hydroxylated rutile-phase SnO₂(110) with 4.7 on-top OH and 4.7 bridging OH per square nanometre, Ga atom (in CH4GaO; bonded to O and C, and to 2 O of the surface) of the adsorbed product of the step O-GaMe2* + H2O → O-GaMe(OH)* + CH4 (earlier: GaMe3 binds at O-H and loses Me as CH4), 0.78 nm⁻² coverage by r2SCAN+rVV10 (remark: the product may have lower forms) → bond length d(Ga-O) 1.84 Å, bond length d(Ga-C) 1.94 Å, closest Ga–O contact distance to the surface 1.91 Å, Ga-O bond length to surface (max) 1.95 Å, z − z(top heavy atom of the adsorbate-free surface) 0.9 Å